Simulation summary

1. B₅N₃PAs [Imm2, #44], P = 2 GPa: DFT-HSE06 calculated energy gap 1.28 eV
2. Mg4Zn2S4TeSe [Cm], +3% shear strain between [001] and [010]: DFT-HSE06 calculated energy gap 3.48 eV
3. TiZrPSe₂ [P2/m, #10]: HSE12s calculated energy gap 0.00 eV
4. palladium phosphide PdP₂ [C2/c, #15], same cell size and shape as NiP₂: DFT-HSE06 calculated energy gap 0.97 eV [lab value: unstrained PdP2 (C2/c): band gap = 0.65 eV]
5. zinc mercury sulfide Zn₃HgS₄ [P4̄3m, #215]: DFT-HSE06 calculated energy gap 2.34 eV
6. calcium indium tin oxide CaIn₂SnO₆ [R3, #146], (101̄0) in-plane biaxial strain of +1.5%, no out-of-plane cell relaxation: HISS calculated energy gap 4.09 eV
7. Al2SeSCl2 [P-1]: HISS calculated energy gap 5.25 eV
8. bismuth sulfide Bi₂S₃ [P2₁/c, #14]: r2SCAN+D3(BJ) calculated energy gap 0.86 eV [lab value: Bi2S3 (phase not stated): band gap = 1.3 eV (direct, approximate)]
9. Ti2Si3C5 [Imm2]: DFT-HSE06 calculated energy gap 1.60 eV
10. Y2Sc2AlN5 [R3m], +2% uniaxial strain along [1-100], other dimensions held: rev-vdW-DF2 calculated energy gap 0.17 eV
11. KLiTl2O2 [Cm]: DFT-HSE06 calculated energy gap 2.07 eV
12. VReS3Se [P3m1]: vdW-DF2 calculated energy gap 0.00 eV
13. Sn₃S₅Se [Cm, #8]: HSE06+D3(BJ) calculated energy gap 1.91 eV
14. CaS2 [C2/c]: DFT-r2SCAN calculated energy gap 1.53 eV
15. Ti-Nb compound TiNb₄ [Fmmm, #69]: DFT-HSE06 calculated energy gap 0.00 eV
16. Au-In compound AuIn₂ [Fm3̄m, #225]: DFT-HSE06 calculated energy gap 0.00 eV [lab value: band gap = 0 eV (a metal, no gap)]
17. Ba3S2Se [P-3m1]: AM05 calculated energy gap 2.28 eV
18. Cu-In compound Cu₅In [P6̄m2, #187]: DFT-HSE06 calculated energy gap 0.00 eV
19. ZrHfS₃Te [Cm, #8], (100) in-plane biaxial strain of +1.5%, no out-of-plane cell relaxation: HSE06+D3(BJ) calculated energy gap 0.54 eV
20. In3As2Sb [Pmn21]: revTPSS calculated energy gap 0.00 eV
21. NaC₂N₂Br [C2/m, #12]: DFT-HSE06 calculated energy gap 6.31 eV
22. cesium rubidium rhodium chloride Cs₂RbRhCl₆ [Fm3̄m, #225]: DFT-HSE06 calculated energy gap 3.54 eV
23. Pb2Cd2SSe3 [R3m], on the lattice of Sn2Cd2SSe3: HSEsol calculated energy gap 0.78 eV
24. Ni-Au-Sn compound NiAu₂Sn₂ [P6̄m2, #187]: MS2 calculated energy gap 0.00 eV